Crystal; Space group; Case; Theory; Remark; Mean Fermi velocity [×10⁵ m/s]
CuZrSi; Pnma, #62; r²SCAN meta-GGA geometry, axes labelled c, a, b from longest to shortest; r2SCAN+SOC; -; 3.89
Al4Zr3C6; R-3m, #166; cell and coordinates from the r²SCAN meta-GGA; HSE06 hybrid DFT; -; 5.63
Y3Ge4; Cmcm, #63; structure optimized with r2SCAN, axes chosen so that c > b > a; r2SCAN meta-GGA; -; 5.59
dhcp La; P63/mmc, #194; cell and coordinates from the r²SCAN meta-GGA; HSE06 hybrid DFT; "the structure isn't fully relaxed; the lattice has imaginary phonons at 295 K in one or more functionals"; 4.72
Nb5Si3; I4/mcm, #140; cell and coordinates from the r²SCAN meta-GGA; r2SCAN+SOC; -; 4.85
Hf2CuSb3; P-4m2; r2SCAN structure; HSE06 hybrid DFT; -; 6.99
delta-TaN; -; cell and coordinates from the r²SCAN meta-GGA; LAK; the lattice has imaginary phonons at 295 K in one or more functionals; 11.5
Ag8Ca3; Im-3m, #229; cell and coordinates from the r²SCAN meta-GGA; r2SCAN+SOC; -; 5.79
In4La3Ge; I4/mcm, #140; cell and coordinates from the r²SCAN meta-GGA; LAK; -; 3.24
HfGeTe; P4/nmm; r2SCAN structure; r2SCAN meta-GGA; -; 8.28
face-centered cubic Pb; -; cell and coordinates from the r²SCAN meta-GGA; DFT (PBEsol); -; 14.2
BiLa2O2; I4/mmm, #139; cell and coordinates from the r²SCAN meta-GGA; LAK; -; 10.4
SnPd; Pnma, #62; r²SCAN meta-GGA geometry, axes labelled c, a, b from longest to shortest; DFT (PBEsol); -; 8.92
Bi2Pd2Sr; P21/m, #11; r²SCAN meta-GGA geometry, axes labelled c, a, b from longest to shortest; DFT (PBEsol); without dispersion, so weakly bound layers or chains may lie too far apart; 5.84
Cu4RbS3; P4/mmm, #123; cell and coordinates from the r²SCAN meta-GGA; LAK; -; 2.64
AgLi; I41/amd, #141; cell and coordinates from the r²SCAN meta-GGA; HSE06 hybrid DFT; the lattice has imaginary phonons at 295 K in one or more functionals; 11.3
HfRhSn; P-62c; r2SCAN structure; r2SCAN+SOC; -; 2.73
Ir5Mg2SiB2; P4/mbm, #127; cell and coordinates from the r²SCAN meta-GGA; r2SCAN+SOC; -; 6.93
Zr7P4; C2/m; r2SCAN structure, axes b < c < a; HSE06 hybrid DFT; -; 3.23
Y4C5; Pbam, #55; r2SCAN-optimized geometry with lattice parameters c < a < b; r2SCAN meta-GGA; -; 4.76
Al2Zn2La; I4/mmm, #139; cell and coordinates from the r²SCAN meta-GGA; HSE06 hybrid DFT; -; 9.17
anti-NiAs-type NbN; -; cell and coordinates from the r²SCAN meta-GGA; LAK; -; 4.83
Sn4Rh; I41/acd, #142; cell and coordinates from the r²SCAN meta-GGA; r2SCAN meta-GGA; -; 6.90
epsilon-InAu3; -; geometry optimized at the r²SCAN level, axis convention a < c < b; DFT (PBEsol); -; 12.3
A15 Mo3Ge; -; cell and coordinates from the r²SCAN meta-GGA; HSE06 hybrid DFT; -; 7.47
ZrGa2; Cmmm; r2SCAN structure, axes a < c < b; LAK; -; 6.74
LuNiSn4; Cmmm; r2SCAN structure, axes a < c < b; HSE06 hybrid DFT; -; 8.77
BaAlGeF; P4/nmm; r2SCAN structure; LAK; -; 4.78
La2CCl; R-3m; r2SCAN structure; HSE06 hybrid DFT; -; 6.39
Rh2Ga9; Pc; r2SCAN structure, axes b < a < c; r2SCAN+SOC; -; 5.47
PdTiGe; Pnma, #62; r²SCAN meta-GGA geometry, axes labelled c, a, b from longest to shortest; DFT (PBEsol); -; 2.12
AlPdCa; Pbcm, #57; r2SCAN-optimized geometry with lattice parameters c < a < b; HSE06 hybrid DFT; -; 6.99